Within HSE06, PdIrO4 [I41md, tetragonal] is found to have a magnitude of the largest Ir magnetic moment within atomic spheres of 0.40 Bohr magnetons and a magnitude of the largest O magnetic moment within atomic spheres of 0.11 Bohr magnetons.

Ag3CuF8 [C222] was studied in r²SCAN+U, where its E_VBM − E_VBM(opposite spin) equals 0.09 eV and its CBM offset between the two spin channels equals 0.03 eV.